Calculated properties

Task: estimate the ωB97X-D3(BJ) result for gaseous SiCl3(acac)⁺ (doublet, in loosely held pieces, cation of: (acetylacetonato)trichlorosilane).
Answer: Hirshfeld charge on Si 0.51 e, least positive chlorine partial atomic charge (Hirshfeld) 0.00 e, maximum Hirshfeld atomic charge q_max(Cl) 0.02 e, Hirshfeld spin density on Si 0.01, lowest Hirshfeld spin population (Nα − Nβ) on one Cl atom 0.00 and maximum Hirshfeld spin population on a single Cl atom 0.92

Q: What does transition-state theory on rev-vdW-DF2//r2SCAN+rVV10 give for HfCl4 adsorbed on a full inhibitor layer of bis(dimethylamino)dimethylsilane (bound by SiMe2(NMe2)2 + H* → SiC4H12N* + C2H7N; 2.0 per nm²), less one molecule per cell, on β-Si3N4(0001) with 6.0 OH and 6.0 NH per nm² (1.50 nm² cell, gas at 10 Pa) (remark: not checked against measurements; the slab has a lower form; with estimated vibrations)?
A: The lg θeq for molecular adsorption at 250 °C, with no reactions considered is -0.4.